Computed values

Calculations on the gas-phase dissociative ionization e⁻ + SbCl3(PH3) → SbCl2(PH3)⁺ + Cl + 2 e⁻ with B2GP-PLYP-D3(BJ)//ωB97X-D3(BJ) (remark: not checked against measurements) yield a thermochemical threshold energy at 0 K of 10.06 eV.

With HSE06 ΔSCF on r²SCAN+rVV10 geometries, we obtain for an Al atom (bonded to O and 2 C, and to O of the surface) of intact adsorbed AlMe2(OiPr) on amorphous SiO2 with 4.1 Si-CH3 per nm² (coverage 0.69 per nm²) (remark: its lab check passed, but had no case like this; one small patch, and a learned potential made the glass; its calibration, in a metal, may not carry over) a core-level Al 2p3/2 binding energy (from the vacuum level of the adsorbate-free surface, calibrated to one measured line) of 78.48 eV.

Calculations on vacancy-compensated Ni-doped Pca2₁ Hf0.5Zr0.5O2, Ni on 6.25% of cation sites and vacancies on 3.12% of O sites (zero stress, single Hf15Zr15Ni2O62 SQS cell, homogeneous polarization switching with polar and spacer layers interchanged) with r2SCAN (remark: not checked against measurements) yield a switching barrier of 52.6 meV per formula unit, an energy of the reversed state relative to the start, with the dopants left in place of 35.4 meV per formula unit and a spontaneous polarization (half the charge switched along c) of 42.9 μC/cm².

With ωB97M-V//ωB97X-D3(BJ), we obtain for gaseous TaCl5(NH3) (name: amminepentachlorotantalum) a Cl 3p share of the orbital emptied by vertical ionization of 100 % and a root-mean-square radius of the orbital emptied by vertical ionization of 2.5 Å.

Calculations on the reaction [C5H9O2]* + MoO2Cl2 → Cl* + [C5H9O2]MoO2Cl at a full inhibitor layer of pivalic acid (bound by tBuCOOH + NH2* → C5H9O2* + NH3; 3.4 per nm²), less one molecule per cell, on a-Si3N4 with 4.3 NH2/nm² and 4.3 NH/nm² (1.16 nm² supercell) with r²SCAN+rVV10 (remark: not checked against measurements; its edge-sharing tetrahedra may be unusually reactive; one patch of a glass that a learned potential made; the slab has a lower form) yield a reaction energy (from the separated reactants to the adsorbed products) of -0.13 eV and a reaction energy (from the separated reactants to the separated products) of 0.33 eV.

With HSE06 on r²SCAN+rVV10 geometries, we obtain for a 6-layer stack of MoS2 in AbA BcB CaC AbA BcB CaC stacking (sites lettered from the bottom, anions in capitals) (remark: not checked against measurements) a share of the valence band maximum on layer 6 from the bottom of 14 %, a conduction band minimum relative to the vacuum above (at K) of -4.470 eV, a share of the conduction band minimum on layer 1 from the bottom of 100 %, a share of the conduction band minimum on layer 2 from the bottom of 0.00 %, a share of the conduction band minimum on layer 3 from the bottom of 0.00 % and a share of the conduction band minimum on layer 4 from the bottom of 0.00 %.

Calculations on layered hexagonal phase of Al0.67Sc0.33N with an yttrium cation fraction of 8.33%, constrained to stay flat (0% biaxial strain relative to the wurtzite phase's (0001) plane, one Al28Sc16Y4N48 SQS cell) with r²SCAN+rVV10 yield an effective coordination number of Al of 3.5, a mean bond length of Al of 1.874 Å, an effective coordination number of Sc of 4.3, a mean bond length of Sc of 2.055 Å, an effective coordination number of Y of 4.5 and a mean bond length of Y of 2.176 Å.

With r²SCAN+rVV10, we obtain for the band of the Si-H stretch of SiH2 bonded to two Si (2 modes per cell) at the reacting site after the step Si2H6(g) → Si2H5* + H* (at two bonded surface atoms (bare Si and bare Si)) on otherwise H-saturated Si(110) surface (cell area 1.3 nm²) (remark: the product may have lower forms) a harmonic wavenumber (intensity-weighted mean) of 2169 cm-1, an anharmonic wavenumber (Morse estimate) of 2092 cm-1 and a harmonic wavenumber with D in place of H of 1559 cm-1.